According to MACE-MPA-0 (machine-learned potential), tetragonal UCo2Ge2 (P4/mmm, tetragonal) has a shear modulus (Hill average) of 58.35 GPa, a Young's modulus (Hill average) of 154.0 GPa and a Poisson's ratio (Hill average) of 0.320.
At the SevenNet-0 (machine-learned potential) level, rhombohedral CaBi2GeO6 (R3, rhombohedral) shows a shear modulus (Hill average) of 27.66 GPa, a Young's modulus (Hill average) of 74.72 GPa, an elastic constant C11 of 150.7 GPa, an elastic constant C12 of 106.4 GPa, an elastic constant C13 of 42.04 GPa and an elastic constant C33 of 106.8 GPa.
According to EAM (force field), monoclinic Ti4Mo3 (Cm, monoclinic) has a shear modulus (Hill average) of 69.53 GPa, a Young's modulus (Hill average) of 181.7 GPa, a Poisson's ratio (Hill average) of 0.306, a longitudinal speed of sound in a polycrystal of 6.037 km/s, a transverse speed of sound in a polycrystal of 3.190 km/s and an elastic Debye temperature of 415.9 K.
According to MACE-MPA-0 (machine-learned potential), tetragonal EuNiGa6 (P4/mmm, tetragonal) has a shear modulus (Hill average) of 34.68 GPa, a Young's modulus (Hill average) of 87.99 GPa, an elastic constant C11 of 106.7 GPa, an elastic constant C12 of 31.17 GPa, an elastic constant C13 of 45.73 GPa and an elastic constant C33 of 114.7 GPa.
At the Stillinger-Weber (force field) level, Zn6Te5S (I222) (remark: doubtful: it relaxed to a cell whose proportions differ from the given one's by over 8%) shows a shear modulus (Hill average) of 17.36 GPa, a Young's modulus (Hill average) of 48.76 GPa, a Poisson's ratio (Hill average) of 0.404, a longitudinal speed of sound in a polycrystal of 4.360 km/s, a transverse speed of sound in a polycrystal of 1.748 km/s and an elastic Debye temperature of 199.3 K.
According to PET-MAD-S 1.6 (machine-learned potential), Ca3Ga4Al2 (C2/m) has a shear modulus (Hill average) of 35.77 GPa, a Young's modulus (Hill average) of 86.90 GPa, a Poisson's ratio (Hill average) of 0.215, a longitudinal speed of sound in a polycrystal of 5.110 km/s, a transverse speed of sound in a polycrystal of 3.079 km/s and an elastic Debye temperature of 360.9 K.
According to rVV10, monoclinic PtTeSe4 (C2/m, monoclinic) has a shear modulus (Hill average) of 13.90 GPa, a Young's modulus (Hill average) of 37.10 GPa and a Poisson's ratio (Hill average) of 0.335.
At the PET-MAD-S 1.6 (machine-learned potential) level, tetragonal Hg2Be3S4Se (I-4m2, tetragonal) shows a shear modulus (Hill average) of 36.62 GPa, a Young's modulus (Hill average) of 94.60 GPa, an elastic constant C11 of 129.4 GPa, an elastic constant C12 of 30.74 GPa, an elastic constant C13 of 60.39 GPa and an elastic constant C33 of 121.8 GPa.